First-principles data

formula	symmetry	system	functional	result
AgHgIn6	P-6m2	-1.5% biaxial strain in the (0001) plane	PBEsol	lattice parameter a 6.431 Å; lattice constant c 5.258 Å; mass per unit volume 8.794 g/cc; average nearest-neighbor distance ⟨d_NN⟩ 3.178 Å; shortest Hg nearest-neighbour distance 3.213 Å; largest Hg–ligand distance in the first coordination shell 3.216 Å
ordered MgS0.25Se0.75	Pm	-	PBEsol	lattice parameter a 6.688 Å; b-axis lattice constant 4.168 Å; lattice constant c 7.226 Å; mass per unit volume 3.018 g/cc; average nearest-neighbor distance ⟨d_NN⟩ 2.509 Å; β (conventional cell) 90.02 deg
Al2LaO6Y	I-42m	-	PBEsol	lattice parameter a 5.262 Å; lattice constant c 7.546 Å; mass per unit volume 6.005 g/cc; average nearest-neighbor distance ⟨d_NN⟩ 1.995 Å; shortest Y nearest-neighbour distance 2.328 Å; largest Y–ligand distance in the first coordination shell 2.631 Å
3R-MoSSe	-	-	PBE+D3(BJ)	lattice parameter a 3.216 Å; lattice constant c 18.39 Å; mass per unit volume 6.259 g/cc; average nearest-neighbor distance ⟨d_NN⟩ 2.444 Å; shortest S nearest-neighbour distance 2.403 Å; largest S–ligand distance in the first coordination shell 2.403 Å